Calculated properties

Formula	Space group	Case	lab value	Functional	Remark	Result
Ba$_{2}$InO$_{3}$Cl	P4/nmm	-	-	OFR2	-	computed E$_{gap}$ 2.11 eV
Mo2OF8	C2/m	-	-	vdW-DF-C09	-	magnetic moment 0.17 μB/atom
gallium orthotantalate	F$\bar{4}$3m	-	-	MACE-MPA-0+D3(BJ) (machine-learned potential)	-	ΔE$_{f}$ -2.45 eV per atom
w-BN	P63mc	+2.4% uniaxial strain along [1-100]	BN (cubic, F-43m): hole mobility = 500 cm²/(V s) (300 K, p-type, acceptor concentration 5e18 cm-3); unstrained BN (cubic, F-43m): electron mobility = 200 cm²/(V s) (300 K)	PBEsol on HSE06 bands + SOC	-	directionally averaged electron mobility at 300 K 2165 cm² V⁻¹ s⁻¹; μ$_{n}$ (∥ stress, 300 K) 1855 cm² V⁻¹ s⁻¹; mean electron mobility transverse to the applied stress at 300 K 2319 cm² V⁻¹ s⁻¹; isotropically averaged hole mobility (T = 300 K) 675.2 cm² V⁻¹ s⁻¹; μ$_{p}$ (∥ stress, 300 K) 382.0 cm² V⁻¹ s⁻¹; mean hole mobility transverse to the applied stress at 300 K 821.9 cm² V⁻¹ s⁻¹
BeMn$_{3}$O$_{6}$	R3	-	-	PBEsol+SOC	-	maximum local spin moment 4.199 Bohr magnetons; largest absolute orbital contribution to an atom's magnetic moment 0.018 Bohr magnetons
TaAu	P4/nmm	-	-	r2SCAN meta-GGA	-	N(E) within ~0.2 eV of E$_{F}$ 0.706 states/eV per atom; mean Fermi velocity ⟨v$_{F}$⟩ 5.526 10⁵ m/s
NaLiAu$_{2}$F$_{8}$	C2/m	+1.2% (001) biaxial strain	-	r2SCAN meta-GGA	-	volume per atom 14.3 Å³ per atom
MoGeO$_{2}$	R$\bar{3}$m	-3% [11$\bar{2}$0] uniaxial strain	-	r2SCAN meta-GGA	without LO-TO splitting	highest optical phonon frequency at Γ 583 cm⁻¹
K$_{3}$WS$_{4}$	I$\bar{4}$3m	-	-	DFT (PBEsol)	-	ΔE$_{f}$ -0.95 eV per atom
SrCa$_{2}$LaRh	P4/mmm	-	-	DFT (PBEsol)	without LO-TO splitting	highest optical phonon frequency at Γ 195 cm⁻¹
Co$_{4}$Ni$_{2}$Al$_{5}$In	I4/mmm	-	-	PET-OMat-S (machine-learned potential)	-	bulk modulus B$_{0}$ 159 GPa
Sr$_{2}$Ni$_{2}$Si$_{5}$Ge	Amm2	at 2 GPa	-	DFT (PBEsol)	without LO-TO splitting	highest optical phonon frequency at Γ 371 cm⁻¹